{"compound": "α-cristobalite SiO₂(101) surface with 4.9 F atoms per nm²", "system": "surface Si atom (bonded to 3 O and F, and to N of the adsorbate; 1.5 Å below the adsorbate-free surface's top heavy atom) beside intact adsorbed Zr(NMe2)4, coverage 0.61 per nm²", "method": "r2SCAN on r2SCAN+rVV10 geometries", "remark": "at best metastable, as a reacted form is lower", "ground-state q_Bader(Si) [e]": 3.21, "QTAIM charge of Si in the presence of the core hole, including the hole's charge [e]": 3.31}
{"compound": "rearranged bare β-Si₃N₄(0001) after HF adsorption to a coverage of 4.7 nm⁻²", "system": "1.50 nm² cell", "method": "r2SCAN+rVV10", "remark": "a rebuilt layer, which a real surface needn't reach; from a provisional projection", "mean ICOHP per H–N bond, added H with 1 N neighbours [eV]": -8.68, "mean H-N bond order (ICOBI) for added H bonded to 1 N": 0.84}
{"compound": "amorphous In-Ga-Zn-O (In:Ga:Zn = 4:1:1)", "system": "In atom (bonded to 4 O; to 6 O without the defect; 2.99 Å from the defect) at interstitial H (charge -1; as a hydroxyl; nearest metals Zn at 2.5 Å, In at 2.5 Å, In at 2.7 Å, In at 2.8 Å and In at 3.0 Å)", "method": "DFT-r2SCAN", "remark": "such values missed their lab check, which had only other elements; a learned potential made the glass; metals trap two of the electrons, and in HSE06 such forms are almost never as stable as charge +1; includes a lasting rearrangement of the glass", "C_Q(¹¹⁵In) [MHz]": -325, "asymmetry η_Q of the quadrupole coupling tensor": 0.65}
{"compound": "bare 4H-SiC(11-20)", "system": "Si atom (in Cl3Si; bonded to 3 Cl, and to C of the surface) of reacted SiCl4 (split into Cl3Si (on C and Si) and Cl (on Si)), coverage 0.93 per nm²", "method": "PBEsol ΔSCF on r2SCAN+rVV10 geometries", "remark": "its lab check passed, but had no case like this; other products may be lower; less sure, as electrons probably drifted into a level that the hole pulls down", "binding energy E_b of the silicon 2p3/2 level with respect to the vacuum level of the surface without adsorbates (calibrated to one measured line) [eV]": 108.44, "XPS chemical shift of Si 2p3/2 from the substrate component [eV]": 2.87}
{"compound": "zinc-blende gallium arsenide", "space_group": "F-43m", "system": "Ir substitutional on Ga, charge +1, spin 1/2, about C3v symmetry, nucleus: Ga with 4 As at 2.44 to 2.48 Å, 4.08 Å from the atom with the most spin, mean of 3 alike", "method": "DFT-HSE06", "remark": "sensitive to the k-mesh; rough, as it's sensitive to the k-mesh; the isotropic part lacks core polarization", "gallium-69 hyperfine parameter along the principal axis of weakest coupling [MHz]": 119, "⁶⁹Ga principal hyperfine coupling constant (second largest in magnitude) [MHz]": 121, "gallium-69 hyperfine parameter along the principal axis of strongest coupling [MHz]": 147}
{"compound": "H₂ dissociation (H₂* → 2 H*) on Mo(321) with 3.6 preadsorbed N(CH₃)₂ per nm²", "system": "1.11 nm² cell", "method": "rev-vdW-DF2", "H···H distance in the TS, breaking bond [Å]": 1.09, "magnitude of the TS imaginary frequency with the slab atoms held fixed [cm⁻¹]": 794, "net charge on the adsorbate at the saddle point (Bader partitioning) [e]": -0.37}
{"compound": "OH⁻-mediated Si–O bond scission in the SiO₂ model cluster Si(OSiH₃)F₂-OSiH₃ in water", "system": "6 further explicit waters, etchant at 1 mol/L, an alternative to the lowest path found, associative path", "method": "r2SCAN-D4/SMD//B3LYP-D4", "remark": "this method missed its lab check", "Gibbs free energy of activation ΔG‡ at 25 °C for the greatest climb from the reactants or any previously reached minimum [kJ mol⁻¹]": 59.6}
{"compound": "Rh", "space_group": "Fm-3m", "system": "cleavage through a sheet of La on Rh sites in the (111) plane, 4.0 La per nm² or 1 per 4 primitive cells of the plane, neutral cell, cut between atomic planes 2.19 Å apart", "method": "DFT-r2SCAN", "remark": "r2SCAN probably overstates the clean faces' magnetism", "decohesion stress at 2.2 Å opening without atomic relaxation [GPa]": 4.64}
{"compound": "a parallel bilayer of H-WTe2 on HfS2 in AbC BcB stacking", "system": "sites lettered from the bottom, anions in capitals, strained to a common lattice", "method": "optB86b-vdW", "remark": "not checked against measurements; rough, as the gap is nearly or fully closed; sensitive to the choice of valence shells", "energy relative to AbC AbA stacking [meV per unit cell]": 10.27, "d_int (distance between the layers' facing atomic planes) [Å]": 3.251}
{"compound": "the gas-phase ligand exchange ReF6 + AlH(CH3)2 → ReHF5 + Al(CH3)2F", "method": "PW6B95-D3(BJ)//ωB97X-D3(BJ)", "remark": "not checked against measurements; strong spin-orbit coupling is left out", "relative enthalpy of the transition state at 298 K, doublet path, step 2/2, versus separated reactants [kJ mol⁻¹]": -135.9}
{"compound": "amorphous Ga2O3", "system": "Ga atom (bonded to 4 O at 1.84 to 1.91 Å), defect-free, quenched sample 7", "method": "HSE06 on r2SCAN geometries", "remark": "such values missed their lab check; a learned potential made the glass", "⁷¹Ga QCC (C_Q) [MHz]": 19.1}
{"compound": "amorphous phase of InGaZnO₄ (3 K/ps quench)", "system": "O atom (of a hydroxyl; neighbours In at 2.14 Å (which has 5 O), In at 2.25 Å (5 O); H at 0.979 Å; 0.98 Å from the defect) at interstitial H (charge +1; as a hydroxyl; nearest metals In at 2.6 Å, In at 2.6 Å, In at 2.6 Å, Zn at 2.7 Å and Zn at 3.0 Å), 1 eV broadening, energy scale calibrated to ZnO's measured peak", "method": "LAK with a full core hole on r2SCAN geometries", "remark": "such values missed their lab check; a learned potential made the glass", "E_onset (O K-edge, σ = 0.25 Mb) [eV]": 532.91, "O K-edge absorption centroid position in the 528–548 eV window [eV]": 539.21, "photon energy of the 1st of 3 absorption maxima at the oxygen K edge [eV]": 534.1, "position of the 2nd of 3 oxygen K-edge absorption peaks [eV]": 536.8, "position of the 3rd of 3 oxygen K-edge X-ray absorption peaks [eV]": 538.6}
{"compound": "Mg impurity in the Σ = 7 (0001) twist grain boundary of hcp ruthenium", "system": "0.75 solute atoms per nm²", "method": "RPBE", "remark": "the same calculation in r2SCAN missed its lab check", "segregation energy at the most stable site, relative to the most stable site in bulk Ru (negative = bound) [eV]": -0.70}
{"compound": "BaZrO₃ (perovskite, 8 f.u.) with Y-for-Zr substitution (×1) and interstitial H (×1)", "system": "lowest arrangement found, stress-free, space group P1, pseudocubic axes a ≤ b ≤ c", "method": "PBEsol on r2SCAN+rVV10 geometries", "remark": "not checked against measurements", "site-averaged aa component of the Ba Born effective charge tensor [e]": 2.70, "average Z*_bb(Ba) [e]": 2.72, "average dynamical effective charge of barium in the c direction [e]": 2.78, "site-averaged aa component of the Zr Born effective charge tensor [e]": 5.97, "average Z*_bb(Zr) [e]": 5.82, "average dynamical effective charge of zirconium in the c direction [e]": 5.98}
{"compound": "initially bare Al(111), then modified (added O: 21.8 per nm²)", "system": "recoil ejection of O from the surface, kick along the outward normal to the O atom, which has 3 O-Al bonds to the surface and is outermost, 0.83 nm² cell at 0 K", "method": "r2SCAN molecular dynamics", "remark": "this method missed its lab check on differences between elements' cohesive energies", "threshold energy for recoil ejection [eV]": 11.8, "ratio of the threshold recoil energy T_th to the fixed-atom removal energy E_rem": 1.23}
{"compound": "cubic hafnium nitride", "space_group": "Fm-3m", "system": "unsupported nanowire of diameter 1.28 nm with its axis along [110], made, 36 atoms per repeat, as Hf18N18", "method": "PBEsol on rescaled r2SCAN geometries", "remark": "another spin state competes", "highest atom-resolved magnetic moment [μB]": 0.20, "minimum local magnetic moment (negative if antiparallel to the largest) [μB]": -0.15, "sum of local magnetic moments per 36-atom cell [μB]": 0.10}
{"compound": "wurtzite aluminum nitride", "system": "C substitutional on N adjacent to an Y substitutional on Al, charge 0, spin 1/2, about C3v symmetry, nucleus: Al with 4 N at 1.90 to 1.92 Å, 2.73 Å from the atom with the most spin", "method": "PBEsol on HSE06 geometries", "²⁷Al quadrupolar coupling constant [MHz]": 2.83, "N↑ − N↓ in the atom's Voronoi cell [electrons]": 0.007}
{"compound": "cubic platinum dialuminide", "space_group": "Fm-3m", "system": "In diffusion by exchange with a vacancy, on Al's site, paired with a vacancy of Al, rich limits set by the pure elements or spontaneous vacancies, ignoring other compounds", "method": "DFT-r2SCAN", "remark": "this method missed its lab check; diffusion in real samples may be far faster", "Q with thermal equilibrium vacancies (Pt-rich limit) [eV]": 1.84, "Q with thermal equilibrium vacancies (Al-rich limit) [eV]": 3.29}
{"compound": "CH₂CH(ads) → CH₂(ads) + CH(ads) on Al-terminated ZrAl3-type ZrAl₃(110)", "method": "RPBE//rev-vdW-DF2", "remark": "not checked against measurements", "reaction energy with each species adsorbed separately [eV]": -0.30}
{"compound": "amorphous In-Ga-O with In:Ga = 1:1", "system": "O atom (bonded to 2 In and 1 Ga; 3.06 Å from the defect) at an O vacancy (charge 0; the missing O was bonded to 1 In and 2 Ga; nearest metals In at 1.3 Å, Ga at 1.6 Å, In at 3.5 Å, Ga at 3.5 Å and Ga at 3.5 Å)", "method": "LAK on r2SCAN geometries", "remark": "such values missed their lab check; a learned potential made the glass; includes a lasting rearrangement of the glass", "¹⁷O quadrupolar coupling constant C_Q [MHz]": 5.75}
{"compound": "cubic carbon", "space_group": "Fd-3m", "system": "Si on a lattice site adjacent to a C self-interstitial, charge +1, C1 but nearly Cs symmetry, atom: the defect's C, with 3 C as neighbours", "method": "DFT-r2SCAN", "highest single-atom vibrational wavenumber with all other atoms frozen [cm⁻¹]": 1453, "single-atom vibrational frequency along the axis of intermediate stiffness with all other atoms frozen [cm⁻¹]": 1251, "ν̃_E (softest axis, all other atoms fixed) [cm⁻¹]": 743}
{"compound": "amorphous Al₂O₃ surface with OH at an areal density of 7.2 nm⁻²", "system": "C atom (bonded to 3 H and N; one of 10 alike) of intact adsorbed Ta(NMe2)5, coverage 0.45 per nm²", "method": "PBEsol ΔSCF on r2SCAN+rVV10 geometries", "remark": "not checked against measurements; one small patch, and a learned potential made the glass; the surface is metastable, as it has a lower form; partly dissociated, with a bond stretched by over 18%; at best metastable, as a reacted form is lower; a bond of the surface opens", "shift of the C 1s binding energy relative to C bonded to 3 H and N in gaseous Ta(NMe2)5 [eV]": -0.41}
{"compound": "polar o-phase of ZrO₂ (Pca2₁)", "system": "(011) film at -3% biaxial strain, lowest unconstrained path found for polarization reversal in 32 formula units", "method": "DFT-r2SCAN", "remark": "not checked against measurements; the path passes a structure below both polar states", "polarization switching barrier [meV per formula unit]": 9.4}
{"compound": "TiN(111) with a full monolayer of NH in the next-layer N positions", "system": "reaction N-H* + Sn(NMe2)4 → N-Sn(NMe2)3* + HNMe2 (first ligand exchange), 0.93 nm² cell", "method": "r2SCAN+rVV10", "remark": "a structure isn't fully relaxed", "change in the pre-reaction adsorption energy on including ZPE [eV]": 0.01}
{"compound": "non-crystalline SiO₂ layer over a non-crystalline InGaZnO₄ underlayer", "system": "O atom (bonded to 1 Si at 1.69 Å, 1 Ga at 1.87 Å and 1 In at 2.33 Å; 3.0 Å from the defect's centre; 0.1 Å into the amorphous InGaZnO4 from the interface) at an O vacancy with added S (charge 0; 1.5 Å into the amorphous InGaZnO4 from the interface) in a stack", "method": "r2SCAN ΔSCF on HSE06 geometries", "remark": "atoms' shifts narrowly missed their lab check; one small model of the interface", "O 1s binding energy shift with respect to the same atom without the defect [eV]": -0.23}
{"compound": "reaction Zr(MeCp)2(CH3)* → Zr(MeCp)(CH3)* + (MeCp)* on Si-terminated ZrSi2(021) (axes c < a < b)", "method": "harmonic transition-state theory on RPBE//rev-vdW-DF2", "remark": "DFT didn't follow the whole path; further bonds break past the saddle", "log10 k_fwd (s⁻¹) at 200 °C": 6.0, "log10 k_fwd (s⁻¹) at 300 °C": 7.4, "log10 k_fwd (s⁻¹) at 400 °C": 8.3, "log10 of the reverse rate constant in s⁻¹ at 300 °C, per site at unit coverages": 3.6}
{"compound": "GaN (P63mc) with Sb on 2.78% of the N sites (1.2×10²¹ cm⁻³)", "system": "periodic array of neutral dopants, at the undoped r2SCAN lattice, no spin-orbit coupling", "method": "TASK on r2SCAN geometries", "remark": "not checked against measurements", "theoretical band centre of the Sb p gap band above the VBM [eV]": 0.88, "theoretical bottom of the Sb p in-gap level, above E_VBM [eV]": 0.43, "theoretical top of the Sb p level in the gap, above the valence band edge [eV]": 1.36, "occupation of the Sb p level between the VBM and CBM [%]": 100, "fraction of the Sb p level in the band gap residing on Sb [%]": 37}
{"compound": "an extra He atom in amorphous Ta4N5", "system": "mean over cells, without zero-point energy", "method": "DFT-r2SCAN", "remark": "not checked against measurements; a cell of the glass isn't fully settled; the settled glass's own saddles weren't calculated, which makes the barrier unsure; for H in metallic glasses such barriers are mostly above the measured ones; a learned potential made the glass", "activation energy for helium permeation per atom, relative to the gas [eV]": 3.61, "E_a for diffusion [eV]": 2.88}
{"compound": "SiH₂CH₃ on EtCp-precovered (1.9 nm⁻²) Ni/Si-terminated NiSi(111)", "system": "1.54 nm² cell", "method": "rev-vdW-DF2", "remark": "this method missed its lab check on clean surfaces; the clean surface's cell may differ in width", "change in adsorption energy relative to the clean surface (positive = weaker binding) [eV]": 0.02}
{"compound": "pristine surface of amorphous HfO₂", "system": "O atom (in CH3O; bonded to C, and to Hf of the surface) of reacted MeOH (split into CH3O (on Hf) and H (on O)), coverage 0.84 per nm²", "method": "r2SCAN ΔSCF on r2SCAN+rVV10 geometries", "remark": "its lab check passed, but had no case like this; one small patch, and a learned potential made the glass; other products may be lower", "binding energy E_b of the oxygen 1s level with respect to the vacuum level of the surface without adsorbates (calibrated to one measured line) [eV]": 536.02, "XPS chemical shift of O 1s from the substrate component [eV]": 0.42, "initial-state component of the O 1s binding energy shift with respect to the substrate line [eV]": -0.26, "O 1s XPS shift due to final-state effects, measured from the substrate's own peak [eV]": 0.68}
{"compound": "perovskite SrHfO₃ with 1 In and 1 Ta both substituting for Hf per 8 formula units", "system": "lowest arrangement found, stress-free, space group P-1, pseudocubic axes a ≤ b ≤ c", "method": "DFT (LDA)", "remark": "not checked against measurements", "lattice parameter along the a axis [Å]": 4.023, "length of lattice vector b [Å]": 4.032, "cell length c [Å]": 4.043, "cell volume per formula unit [Å^3]": 65.58, "⟨B–X–B⟩ angle (B = octahedral cation, X = bridging anion) [°]": 155.6, "maximum deviation from 90° of the angles between lattice vectors [°]": 0.5}
{"compound": "amorphous Ga-Zn-O with Ga:Zn = 5:1", "system": "Ga atom (bonded to 4 O; 2.53 Å from the defect) at interstitial H (charge +1; as a hydroxyl; nearest metals Ga at 2.4 Å, Ga at 2.4 Å, Ga at 2.4 Å, Ga at 2.5 Å and Ga at 2.9 Å)", "method": "DFT-r2SCAN", "remark": "not checked against measurements; a learned potential made the glass; without the cell's charged background, about 0.2 eV higher per unit of positive charge; with the core hole its sign may differ", "initial-state chemical shift of the Ga 1s binding energy from its mean in the defect-free film [eV]": -0.08, "defect-induced initial-state shift in the Ga 1s binding energy of the same atom [eV]": 0.07}